Compound & Space group & Case & Method & Remark & Substitution energy [eV] \\
\hline
PtSbSe & P2$_1$3, no. 198 & indium incorporated on the antimony sublattice, 1 in 16 & HSE & doubtful & -0.60 \\